Calculated properties

Within r2SCAN+rVV10, a film of TaN(11-20) (P-6m2) on palmierite-type Sr$_3$V$_2$O$_8$(0001) is found to have a shortest distance across of 2.11 Å and an interface dipole of 3.99 eV. the orthorhombic Ni$_2$Si(001)/monoclinic HfS$_3$(001) interface was studied in r2SCAN+rVV10 with HSE06 band edges (remark: this method failed a lab check: a barrier's change between two metals on one substrate), where its electron barrier equals 0.28 eV and its hole barrier equals 1.66 eV.